Simulation summary

When AuV3O9 (gold vanadium oxide) in #15 is calculated with HSE, the calculated electronic band gap is 2.9 eV.